compound  symmetry  theory  formation energy [eV per atom]
Ge₅Si₉  No. 160  MACE-MPA-0 (machine-learned potential)  0.01